Computed values

Ni3B (101) (#62), no spin by r²SCAN+rVV10 → surface energy 2.83 J/m²
FeNiP (#189) by r2SCAN meta-GGA → B0 170 GPa
Be31PdO32 (P1) by r2SCAN meta-GGA → theoretical band gap 1.34 eV
hexagonal Mn3Ge (10-10) by RPBE → E_ads(O) from RPBE -0.83 eV